First-principles data

Compound & Symmetry & Case & Theory & Remark & Result \\
\hline
cubic germanium(II) selenide & - & - & PBEsol & - & G$_{VRH}$ 50.15 GPa; Young's modulus (Voigt–Reuss–Hill average) 120.7 GPa; total-energy difference E − E_R3m 4.95 meV/atom; ν$_{H}$ 0.203; polycrystalline longitudinal elastic wave velocity v$_{l}$ 4.786 km/s; polycrystalline transverse sound velocity 2.921 km/s \\
Zn2SeTe & P-4m2 & - & PBE+D3 & - & volume 25.4 Å³ per atom \\
orthorhombic Zr$_{2}$Ti$_{2}$CrN$_{5}$ & Immm, #71 & - & PBEsol & - & volume 10.3 Å³ per atom \\
tetragonal SrCaSn$_{2}$O$_{6}$ & P4/mmm, #123 & - & PBE & doubtful: it includes the strain energy of another functional's geometry & formation energy -2.11 eV atom⁻¹ \\
tetragonal CuInGeSe$_{4}$ & I$\bar{4}$, #82 & (001) biaxial strain, ε = +2% & PBEsol & - & energy relative to the unstrained structure 2.066 meV/atom \\
Mg5ZnO6 & C2/m & +2.4% biaxial strain in the (001) plane & PBEsol & - & volume 9.7 Å³ per atom \\
hexagonal Zr$_{6}$BiSb & P$\bar{6}$m2, #187 & at the lattice parameters of Ti$_{6}$BiSb & rSCAN & - & average DOS within approximately ±0.2 eV of the Fermi level 0.797 states/eV per atom \\
beta-LiRhO$_{2}$ & - & - & PET-OMat-S (machine-learned potential) & without LO-TO splitting & highest optical phonon frequency at Γ 503 cm⁻¹ \\
hexagonal LiHg$_{3}$ & P6$_{3}$/mmc, #194 & (0001) biaxial strain, ε = +1.2% & PET-OMat-S (machine-learned potential) & - & energy relative to the unstrained structure 0.660 meV/atom; avg. in-plane stress (+ = tension) 0.357 GPa \\
tetragonal Bi$_{2}$O$_{2}$Se (bismuth oxyselenide) & I4/mmm, #139 & -0.8% [001] uniaxial strain & GW (G0W0@PBE) & - & calculated bandgap energy 1.08 eV \\
Mo2Re2S7Se & P3m1 & +4.5% biaxial strain in the (0001) plane & PBE+D3(BJ) & - & strain perpendicular to the (0001) plane -2.436 % \\
monoclinic RuNiSi$_{2}$ & P2$_{1}$, #4 & - & PBE & - & formation energy -0.59 eV atom⁻¹ \\